Computed values

Formula  Space group  Functional  Fermi-level DOS projected onto Ca 3d orbitals (per eV per Ca atom)  Fermi-level DOS projected onto Ni 3d orbitals (per eV per Ni atom)  Fermi-level DOS projected onto B 2p orbitals (per eV per B atom)
CaNi6B4  P-3m1  r2SCAN meta-GGA  0.14  0.61  0.36